When Sc2O2IBr [C2/m] is calculated with r2SCAN+D3(BJ), the volume is 21.2 Å^3/atom.
When CuAgSiSe3 [P21] is calculated with PET-OMat-S (machine-learned potential), the vt (polycrystal) is 1.927 km s⁻¹ and the Debye temperature from elastic wave velocities is 225.7 K.
When ScPt2Zn [I4/mmm] is calculated with r2SCAN, the electronic DOS in a window of about ±0.2 eV centered on the Fermi energy is 0.273 states/eV per atom and the mean Fermi speed is 7.879 10⁵ m/s.
When Ba2MnZn2As2O2 [I4/mmm, #139] (+1% (001) biaxial strain, out-of-plane dimension fixed) is calculated with PBEsol+DMFT, the max. long-lived d moment (PM state) is 4.704 μB and the largest instantaneous d-shell magnetic moment is 4.732 μB.
When ZrNbWAl9 [Fmm2, #42] is calculated with PET-OMAD-S (machine-learned potential), the volume is 15.8 Å^3/atom.
When HfSn4S3Se7 [P3m1] is calculated with r2SCAN+D3(BJ) (remark: without LO-TO splitting), the maximum zone-center phonon frequency (no LO-TO splitting) is 328 cm^-1.
We ran PBEsol on Cs2CdH4 [I4/mmm] and found that its theoretical Eg (direct) is 1.935 eV.
We ran r2SCAN on Sr3AsClBr2 [P4/mmm, #123] and found that its volume is 34.1 Å^3/atom.